Computed values

At the DFT-r2SCAN level, NdMgNi₄H₇ (F4̄3m, #216) shows a reflectance at 450 nm of 33 %, a reflectance at 550 nm of 32 %, a reflectance at 633 nm of 43 % and a reflectance at 650 nm of 44 %.
According to DFT-r2SCAN, MgIn₂GeN₄ (I4̄2m, #121) has an In quadrupolar coupling magnitude of 54.3 MHz, a highest In NQR frequency of 9.05 MHz, a Vzz(Ge) of 0.79 ×10²¹ V/m², a quadrupole asymmetry parameter for germanium of 0.00, a Ge quadrupolar coupling magnitude of 3.76 MHz and a highest Ge NQR frequency of 0.626 MHz.
According to DFT-r2SCAN, Sc5Mn2Al4 (Pbam) has a Sc–Mn nearest-neighbor distance of 2.72 Å, a Mn–Al nearest-neighbor distance of 2.76 Å and a Sc–Al nearest-neighbor distance of 2.95 Å.
At the r²SCAN + SOC level, TaIrSi (F-43m) shows a spin-orbit-induced spin splitting in the valence band of 39 meV, a valence-band linear Rashba/Dresselhaus spin-splitting coefficient of 0.39 eV Å and a SOC-induced conduction-band spin splitting of 0.00 meV.